La2AgSn3 (Fmmm) by DFT (r2SCAN) => resistivity times mean free path along worst axis 46.3 ×10⁻¹⁶ Ω m²
CaLa2Ag2Al7 (R-3m) by DFT (r2SCAN) => plasma frequency 4.05 eV, rms Fermi velocity 5.56 ×10⁵ m/s, resistivity times mean free path 17.6 ×10⁻¹⁶ Ω m², lowest plasma frequency 3.53 eV, highest plasma frequency 4.29 eV, resistivity times mean free path along best axis 15.1 ×10⁻¹⁶ Ω m²
CaTe2 (I4/mcm) by r²SCAN+rVV10 => distance to the next valence band 1.21 eV
Ca2Pd7InP3 (I-4m2) by DFT (r2SCAN) => calculated band gap 0.0 eV
Ta2WRh (P4/mmm) by DFT (r2SCAN) => field gradient Vzz (Rh) -7.92 ×10²¹ V/m², field gradient's asymmetry (Rh) 0.00
Y5Ga2Sb (I4/mcm) by DFT (r2SCAN) => colour CIELAB (L*) 74, colour CIELAB (a*) 1, colour CIELAB (b*) 13, colour CIELAB (C*) 13
maricite-type sodium iron phosphate by hybrid DFT (HSE06) => calculated band gap 4.2 eV
C16H18N4Na2O12V2 (P-1) by r²SCAN+rVV10 => quadrupole coupling size (V) 5.41 MHz, highest NQR line (V) 1.05 MHz